Simulation summary

[HSEsol] InSbSeTe2 in R-3m, sheet, 1 layer (remark: doubtful): electron affinity (EA) = 4.80 eV